DFT results

free-standing wz-ZnO(0001) (bulk space group P6_3mc, thickness of 6 cation layers), adsorption of OH⁻ at the positive polar face and H⁺ at the opposite face, each at an areal density of 4 per 36 Å², 2×2 cell | PBEsol on r²SCAN+rVV10 geometries (remark: not checked against measurements; unsure, as the film's gap is nearly or fully closed in r2SCAN+rVV10; without spin, though a triplet is lower in r2SCAN+rVV10; includes the effect of the field from its faces' net charge) | slab energy in excess of the bulk crystal and free H<sub>2</sub>O at 0 K, divided by the total area of both surfaces: 1.076 J m⁻² | E<sub>rel</sub> (refs. bulk P63mc WZ and free H<sub>2</sub>O, 0 K): 202.3 meV per cation